DFT results

At the PET-OMat-S (machine-learned potential) level, Ni3AgSn3 (Cm, #8) shows a shear modulus (Hill average) of 30.44 GPa, a Young's modulus (Hill average) of 82.66 GPa, a Poisson's ratio (Hill average) of 0.358, a longitudinal speed of sound in a polycrystal of 3.995 km/s, a transverse speed of sound in a polycrystal of 1.880 km/s and an elastic Debye temperature of 242.0 K.
According to MS0, the CaBi2F8 (101) surface (I4/mmm, #139) (10.0 Å film) (remark: doubtful: it includes the strain energy of another functional's geometry) has a surface energy of 0.34 J/m2.
At the PBEsol level, Mo substituting for Si (site 2 of 2) in kyanite (Al2SiO5) (P-1) (1 in 4) shows a net spin moment of the cell of 2 μB and a largest spin moment on one atom of 1.048 μB.
According to HISS, the (11-20) surface of BaMnPtO6 (P312) (7.7 Å film) (remark: doubtful: the run may have ended in a false, metastable or unconverged electronic or spin state) has an electron affinity of 5.93 eV.
At the HSE06 level, Li3SbO4 (P2/c, #13) shows a shortest distance between two atoms of 1.931 Å.
At the PBEsol level, Cu substituting for Zn in RbNaZnS2 (C2/c, #15) (1 in 6) shows a net spin moment of the cell of 1 μB and a largest spin moment on one atom of 0.345 μB.
At the PBEsol level, the (10-11) surface of CaSnO3 (R-3) (9.1 Å film) shows an electron affinity of 2.87 eV.
At the HSE06 level, Y5PtSe4 (I4/mmm) (remark: doubtful) shows a density of states within about 0.2 eV of the Fermi level of 0.374 states/eV per atom.
At the PBEsol level, the HfNiGe2 (100) surface (P4/nmm, #129) (5.7 Å film) shows a work function of 4.48 eV.
At the MACE-MPA-0 (machine-learned potential) level, a neutral Ca vacancy in Ca2Y3S6 (C2/m, #12) (33-atom cell, from the pure elements) shows a formation energy of 2.22 eV.
At the r2SCAN level, Cs4CuAgAs2 (C2/m, #12) shows a transverse speed of sound in a polycrystal of 1.081 km/s and an elastic Debye temperature of 109.5 K.
At the rev-vdW-DF2 level, SbSeI (P21/c, #14) shows a lattice constant a of 4.144 Å, a lattice constant b of 10.51 Å and a lattice constant c of 8.727 Å.